Simulation summary

According to DFT-r2SCAN, cleavage on the (100) plane of BeSe (space group F-43m) (cut between atomic planes 1.29 Å apart, with Se outermost on one side and Be on the other) has a dangling-bond density of the as-cut surface of 15.0 per nm² and an elastic stiffness C′_33 (x′_3 along the plane normal) of 135 GPa.
At the DFT-r2SCAN level, cleavage on the (010) plane of HfO2 (space group Pca21) (polar orthorhombic structure, axes b < c < a, cut between atomic planes 0.71 Å apart, with O outermost on both sides) shows a dangling-bond density of the as-cut surface of 15.1 per nm² and an elastic stiffness C′_33 (x′_3 along the plane normal) of 430 GPa.
At the DFT-r2SCAN level, decohesion between adjacent (0001) planes in B2Ti (space group #191) (structure type: AlB2, bulk layer spacing at the cut: 1.61 Å, terminations of the two faces: Ti/B) shows a dangling-bond density of the as-cut surface of 75.7 per nm² and an elastic stiffness C′_33 (x′_3 along the plane normal) of 468 GPa.
At the DFT-r2SCAN level, cleavage on the (100) plane of ScN (space group Fm-3m) (cut between atomic planes 2.25 Å apart, with Sc and N outermost on both sides) shows a dangling-bond density of the as-cut surface of 19.8 per nm² and an elastic stiffness C′_33 (x′_3 along the plane normal) of 416 GPa.